Simulation summary

Formula & Symmetry & Case & Theory & Remark & Result \\
\hline
W & Im-3m, no. 229 & point defect $\mathrm{P_{i}}$ & RPBE & not checked against measurements; may not be converged with the cell's size & formation energy above that of the most favorable P site 4.05 eV \\
Ni2Si & Pnma & P on Si's site & r²SCAN & not checked against measurements & relative formation energy of P (most stable site = 0) under extreme Ni-rich conditions, at which a native defect forms at no energy cost 0.00 eV; relative formation energy of P (most stable site = 0) under extreme Si-rich conditions, at which a native defect forms at no energy cost 0.00 eV; ΔE$_f$ relative to the most stable P site (midpoint chemical potentials) 0.00 eV \\
PtSi & Pnma, no. 62 & point defect $\mathrm{P_{i}}$ & PBEsol & not checked against measurements; the crystal distorts easily, so it may depend on the cell & relative formation energy of P (most stable site = 0) under extreme Pt-rich conditions, at which a native defect forms at no energy cost 3.41 eV; relative formation energy of P (most stable site = 0) under extreme Si-rich conditions, at which a native defect forms at no energy cost 2.69 eV; ΔE$_f$ relative to the most stable P site (midpoint chemical potentials) 2.93 eV \\
TiSi$_2$ & Cmcm, no. 63 & point defect $\mathrm{P_{i}}$ & r²SCAN & not checked against measurements; a host atom left its site as it relaxed & relative formation energy of P (most stable site = 0) under extreme Ti-rich conditions, at which a native defect forms at no energy cost 5.90 eV; relative formation energy of P (most stable site = 0) under extreme Si-rich conditions, at which a native defect forms at no energy cost 4.69 eV; ΔE$_f$ relative to the most stable P site (midpoint chemical potentials) 5.29 eV \\